Calculated properties

Formula	Space group	System	Method	Adsorption energy of intact N2 (RPBE) [eV]
IrBe	Pm-3m	(110) surface plane	RPBE	-0.40